Computed values

crystal & space group & method & remark & formation energy [eV atom⁻¹] \\
\hline
WMo₂S₂Se₄ & Cm & MS-B86bl & doubtful: it includes the strain energy of another functional's geometry & -0.61 \\
Ag₄IrPtNi₂Al₈ & Fmm2 & r2SCAN & - & -0.42 \\